Calculated properties

Within r2SCAN, CoMoP2 (No. 194) is found to have an atomic volume of 13.0 Å³/atom.